FeSi in Pm-3m, #221, substitutional manganese on the iron site (Mn(Fe)), 1 in 16 by PET-OMat-S (machine-learned potential) -> energy of substitution 0.06 eV
ZrHf2S4Se2 in P3m1, #156, substitutional tellurium on the selenium site (Te(Se)) (next to 3 Hf), 1 in 8 by r2SCAN+D3(BJ) -> energy of substitution 0.97 eV
InN in F-43m, #216, substitutional gold on the indium site (Au(In)), 1 in 27 by MACE-MPA-0 (machine-learned potential) -> energy of substitution 3.58 eV
Hg3CdSeTe3 in Amm2, #38, substitutional bismuth on the mercury site (Bi(Hg)) (next to 1 Se and 3 Te), 1 in 12 by vdW-DF2 (remark: doubtful: it includes the strain energy of another functional's geometry) -> energy of substitution 0.33 eV
B7P2As3Sb2 in R3m, #160, substitutional nitrogen on the phosphorus site (N(P)) (site 1 of 2), 1 in 6 by DFT (PBEsol) -> energy of substitution 2.19 eV
GaI2 in C2/m, #12, substitutional silicon on the gallium site (Si(Ga)), 1 in 8 by r2SCAN+D3(BJ) (remark: doubtful: it includes the strain energy of another functional's geometry) -> energy of substitution 1.82 eV
M-TaGdO4, substitutional platinum on the tantalum site (Pt(Ta)), 1 in 4 by DFT (r2SCAN) -> energy of substitution 10.80 eV
Sn2Al3RuSc3 in P-62m, #189, substitutional tungsten on the scandium site (W(Sc)), 1 in 9 by PET-MAD-S 1.6 (machine-learned potential) -> energy of substitution 3.40 eV